DFT results

Ta3Cr3C [Fd-3m], (311) surface, no spin | r2SCAN meta-GGA | surface formation energy: 3.5 J m⁻²
Ho₃Pt₂ [P4/mbm], (111) surface | r2SCAN meta-GGA | surface formation energy: 1.2 J m⁻²
MgUHf₂₂O₂₄N₁₆ [P1], (021̄) surface | r2SCAN meta-GGA | surface formation energy: 1.2 J m⁻²
Al₃F₁₁ [C2/c], (110) surface | r2SCAN meta-GGA | surface formation energy: 0.9 J m⁻²
HgCd2SeS2 [Cmc21], (310) surface | r²SCAN+rVV10 | surface formation energy: 0.4 J m⁻²
HfNi₃ [Pm3̄m], (211) surface, no spin | r2SCAN meta-GGA | surface formation energy: 2.5 J m⁻²
ScHfN2 [P-3m1], (0001) surface | r2SCAN meta-GGA | surface formation energy: 2.2 J m⁻²
Li13InNb14O28 [P3], (0001) surface | r2SCAN meta-GGA (remark: may be polar) | surface formation energy: 1.8 J m⁻²
MnNb₁₇O₁₈ [Pmmm], (001) surface | r2SCAN meta-GGA | surface formation energy: 1.2 J m⁻²
Y₂Pd [I4/mmm], (103) surface | r2SCAN meta-GGA | surface formation energy: 1.0 J m⁻²
AcTcGe₃ [Pm3̄n], (210) surface | r2SCAN meta-GGA | surface formation energy: 1.1 J m⁻²
MnAs₂ [Pnnm], (011) surface | r2SCAN meta-GGA | surface formation energy: 0.8 J m⁻²
Mo₆C₅ [P6₃/mmc], (101̄2) surface | r2SCAN meta-GGA | surface formation energy: 3.3 J m⁻²
NiIr₇ [Fm3̄m], (111) surface | r2SCAN meta-GGA | surface formation energy: 2.5 J m⁻²
Hf₃SiO₈ [P4̄3m], (100) surface | r²SCAN+rVV10 | surface formation energy: 1.9 J m⁻²
chalcopyrite LiInSe₂, (102) surface | r2SCAN meta-GGA | surface formation energy: 0.5 J m⁻²
Ta₂NbCo₃Si₃ [Imm2], (100) surface, no spin | r2SCAN meta-GGA | surface formation energy: 3.0 J m⁻²
Lu3Ga5O12 [Ia-3d], (110) surface | r2SCAN meta-GGA | surface formation energy: 2.0 J m⁻²
Sb7Te [C2/m], (100) surface | r²SCAN+rVV10 | surface formation energy: 0.4 J m⁻²
LiNi₂Ge₂ [P3̄m1], (123̄2) surface, no spin | r2SCAN meta-GGA | surface formation energy: 1.1 J m⁻²
RbLaO₂ [R3̄m], (0001) surface | r2SCAN meta-GGA | surface formation energy: 0.5 J m⁻²
RhTa₇Nb₇ReO₄₀ [P1], (100) surface | r2SCAN meta-GGA (remark: may be polar) | surface formation energy: 0.8 J m⁻²
ThFe5 [P6/mmm], (11-22) surface | r2SCAN meta-GGA | surface formation energy: 2.1 J m⁻²
CeGe₇O₁₆ [P1], (010) surface | r2SCAN meta-GGA | surface formation energy: 0.6 J m⁻²